Simulation summary

| Compound | Space group | Method | Extinction ratio of the wire grid at 365 nm [dB] | Pass-axis transmittance of the wire grid at 365 nm [%] |
|---|---|---|---|---|
| Ni2TaAl | Fm-3m | Meep, on r²SCAN | 61.8 | 58 |
| Y₄RuIn₃ | #229 | Meep, on r²SCAN | 29.5 | 67 |